Calculated properties

Compound	System	Method	Remark	E_seg,min (from a substitutional site in bulk CuAl2, negative if bound) [eV]
substitutional Co on Cu sites at the (112)[1-10] symmetric tilt grain boundary of θ-phase CuAl2	one impurity atom per 0.83 nm²	RPBE	not checked against measurements	-0.50